{"compound": "α-cristobalite SiO2(101) with 4.9 single silanols per nm²", "system": "reaction O-InMe2* + MeOH → O-InMe(OMe)* + CH4 (co-reactant's ligand exchange; following O-H* + InMe3 → O-InMe2* + CH4; the grafted In is bonded to one O and one OH of the surface), 1.63 nm² cell", "method": "transition-state theory on HSE06-D3(BJ)//r2SCAN+rVV10", "remark": "r2SCAN+rVV10 missed its lab check on barriers", "log10 k for the surface reaction of the adsorbed reactant (k in s⁻¹, 100 °C)": -3.3, "log10 k for the surface reaction of the adsorbed reactant (k in s⁻¹, 200 °C)": 0.0, "log10 k for the surface reaction of the adsorbed reactant (k in s⁻¹, 300 °C)": 2.1, "log10 k for the surface reaction of the adsorbed reactant (k in s⁻¹, 400 °C)": 3.6}
{"compound": "otherwise saturated H/Si(001)-(2×1) surface", "system": "reaction Ge2H5* + H* → GeH2* + GeH4(g) (elimination from an adsorbed fragment; the group's GeH3 leaves with the other site's H, and its Ge atom bonds to that site) at the two atoms of one dimer (Ge-Ge2H5 and Ge-H), 2.36 nm² supercell", "method": "transition-state theory on r2SCAN+rVV10", "remark": "not checked against measurements", "lg(k/s⁻¹) for passage through the transition state at 400 °C": -2.9, "lg(k/s⁻¹) for passage through the transition state at 600 °C": 1.1, "lg(k/s⁻¹) for passage through the transition state at 800 °C": 3.6, "lg(k/s⁻¹) for passage through the transition state at 1000 °C": 5.4}
{"compound": "β-Si3N4(10-10) with 4.5 NH2 and 4.5 NH per nm²", "system": "etch step (*N)3Si(NH2) + HCl(g) → (*N)3SiCl + NH3(g) (HCl replacing NH2), 1.32 nm² cell", "method": "transition-state theory on rev-vdW-DF2//r2SCAN+rVV10", "remark": "r2SCAN+rVV10 missed its lab check on barriers; a higher saddle may lie on the way; a lower path may exist; a proton is already shared or passed in the adsorbed state; the saddle covers only a later part of the step", "log₁₀ of the surface reaction rate constant k (s⁻¹) from the adsorbed state at 25 °C": -9.8, "log₁₀ of the surface reaction rate constant k (s⁻¹) from the adsorbed state at 250 °C": -0.2, "log₁₀ of the surface reaction rate constant k (s⁻¹) from the adsorbed state at 600 °C": 4.9}
{"compound": "hydroxylated monoclinic HfO2(-111), with 2.3 terminal OH and 2.3 bridging OH per nm²", "system": "reaction O-H* + TiF4 → O-TiF3* + HF (first ligand exchange), 1.31 nm² cell", "method": "transition-state theory on rev-vdW-DF2//r2SCAN+rVV10", "remark": "r2SCAN+rVV10 missed its lab check on barriers; the products lie above the transition state", "log10 k for the surface reaction of the adsorbed reactant (k in s⁻¹, 100 °C)": 2.1, "log10 k for the surface reaction of the adsorbed reactant (k in s⁻¹, 200 °C)": 4.4, "log10 k for the surface reaction of the adsorbed reactant (k in s⁻¹, 300 °C)": 5.9, "log10 k for the surface reaction of the adsorbed reactant (k in s⁻¹, 400 °C)": 6.9}
{"compound": "Ge(111):H with one H per top Ge", "system": "etch step (*Ge)2GeI2 → the surface without it + GeI2(g) (GeI2 leaving; once the site has reacted with 1 HI), 1.25 nm² surface cell", "method": "transition-state theory on HSE06-D3(BJ)//r2SCAN+rVV10", "remark": "r2SCAN+rVV10 missed its lab check on barriers; the products lie above the transition state; the saddle may be that of another motion", "lg(k/s⁻¹) for passage over the barrier at 25 °C": -12.1, "lg(k/s⁻¹) for passage over the barrier at 250 °C": -0.9, "lg(k/s⁻¹) for passage over the barrier at 600 °C": 5.1}
{"compound": "GaSb (110) surface, otherwise clean", "system": "reaction Cl* + H* → HCl(g) (recombinative desorption) at two bonded surface atoms (Ga-Cl and Sb-H), 1.58 nm² surface cell", "method": "transition-state theory on rev-vdW-DF2//r2SCAN+rVV10", "remark": "r2SCAN+rVV10 missed its lab check on barriers", "log10[k(400 °C)/s⁻¹]": 5.2, "log10[k(550 °C)/s⁻¹]": 6.7, "log10[k(700 °C)/s⁻¹]": 7.7}
{"compound": "adsorbate-free Si(001)-(2×1) strained biaxially by +1.5% in the surface plane", "system": "reaction C (second layer) + Si (top layer) → C (top layer) + Si (second layer) (direct exchange between the top two layers; the two bonded atoms swap places directly, with no adatom or vacancy to help), 2.44 nm² surface cell", "method": "transition-state theory on RPBE//r2SCAN+rVV10", "remark": "not checked against measurements; the reference surface relaxed to a lower form", "log10[k(400 °C)/s⁻¹]": 1.2, "log10[k(600 °C)/s⁻¹]": 3.9, "log10[k(800 °C)/s⁻¹]": 5.7, "log10[k(1000 °C)/s⁻¹]": 6.9}
{"compound": "Si(100)-(2×1) saturated with coadsorbed NH₂ and H (one of each per dimer, NH₂ in a same-side arrangement along the row)", "system": "etch step (*Si)2(*SiH)Si(NH2) + HBr(g) → (*Si)2SiBr(NH2) + *SiH2 (HBr breaking the Si-Si dimer bond), 1.18 nm² surface cell", "method": "transition-state theory on r2SCAN+rVV10", "remark": "this method missed its lab check on barriers; a higher saddle may lie on the way; a proton is already shared or passed in the adsorbed state", "log₁₀ of the surface reaction rate constant k (s⁻¹) from the adsorbed state at 25 °C": -7.4, "log₁₀ of the surface reaction rate constant k (s⁻¹) from the adsorbed state at 250 °C": 1.7, "log₁₀ of the surface reaction rate constant k (s⁻¹) from the adsorbed state at 600 °C": 6.7}